DFT results

| formula | method | remark | 0 K thermochemical limit for the reaction [eV] |
|---|---|---|---|
| AsH(SiH3) + H⁻ channel of DEA to gaseous AsH2(SiH3) | PBE0-D3(BJ)//ωB97X-D3(BJ) | not checked against measurements | 2.43 |